Calculated properties

We ran GFN1-xTB (tight binding) on Ga2AlP2As [No. 8] (+0.8% strain applied along the [100] axis) and found that its strain energy E_s is 0.423 meV per atom and its uniaxial stress σ (positive in tension) is 0.758 GPa. We ran LDA on Rb2MgGeTe4 [No. 121] (-1.6% biaxial strain parallel to (100)) and found that its strain energy E_s is 2.658 meV per atom and its mean in-plane normal stress in the tension-positive convention is -0.834 GPa. We ran r2SCAN+SOC on ordered In0.5Ga0.25Al0.25As0.75P0.25 [No. 8] (+2% biaxial strain parallel to (001)) and found that its strain energy E_s is 7.256 meV per atom and its mean in-plane normal stress in the tension-positive convention is 2.297 GPa. When Mo (+1.5% strain applied along the [001] axis) is calculated with EAM (force field), the strain energy E_s is 3.941 meV per atom and the uniaxial stress σ (positive in tension) is 5.350 GPa. When ordered Mg0.5Cd0.5S0.5Te0.5 [No. 156] (+0.5% strain applied along the [0001] axis) is calculated with optPBE-vdW, the strain energy E_s is 0.102 meV per atom and the uniaxial stress σ (positive in tension) is 0.265 GPa. We ran r2SCAN+D3(BJ) on ordered Mo0.5W0.5Se1.75S0.25 [No. 8] (-1% strain applied along the [001] axis) and found that its strain energy E_s is 1.213 meV per atom and its uniaxial stress σ (positive in tension) is -1.939 GPa. We ran PET-MAD-S 1.6+D3(BJ) (machine-learned potential) on zirconium oxide (ZrO2) [No. 137] (+1% strain applied along the [001] axis) and found that its strain energy E_s is 1.004 meV per atom and its uniaxial stress σ (positive in tension) is 2.809 GPa. We ran rVV10 on P [No. 10] (+1% uniaxial deformation along [010], cell otherwise fixed) and found that its strain energy E_s is 1.111 meV per atom and its uniaxial stress σ (positive in tension) is 1.722 GPa. When RuAl2 intermetallic [No. 70] (+0.75% strain applied along the [010] axis) is calculated with mBEEF, the strain energy E_s is 0.646 meV per atom and the uniaxial stress σ (positive in tension) is 2.342 GPa. When Sn3GeO8 [P-4m2] (+2% biaxial strain in the (110) plane) is calculated with rigid-ion Morse (force field), the strain energy E_s is 7.801 meV per atom and the mean in-plane normal stress in the tension-positive convention is 4.938 GPa. When L12 NbRh3 (-1% biaxial strain parallel to (111)) is calculated with PET-OMat-S (machine-learned potential), the strain energy E_s is 5.079 meV per atom and the mean in-plane normal stress in the tension-positive convention is -5.641 GPa. We ran PBEsol on wurtzite BP (-3.6% strain applied along the [0001] axis) and found that its strain energy E_s is 23.06 meV per atom and its uniaxial stress σ (positive in tension) is -18.29 GPa. We ran SCAN+rVV10 on MgSiO3 post-perovskite [Cmcm] (-1% uniaxial strain along [010]) and found that its strain energy E_s is 1.174 meV per atom and its uniaxial stress σ (positive in tension) is -4.267 GPa. We ran PET-OMAD-S (machine-learned potential) on alpha′-Ag3In (+1% strain applied along the [111] axis) and found that its strain energy E_s is 0.459 meV per atom and its uniaxial stress σ (positive in tension) is 0.877 GPa. When rock-salt ZnO [Fm-3m] (-0.5% uniaxial strain along [111]) is calculated with PBEsol+D4, the strain energy E_s is 0.168 meV per atom and the uniaxial stress σ (positive in tension) is -1.117 GPa. When moganite (SiO2) (+3% biaxial strain parallel to (100)) is calculated with LDA, the strain energy E_s is 2.504 meV per atom and the mean in-plane normal stress in the tension-positive convention is 1.426 GPa.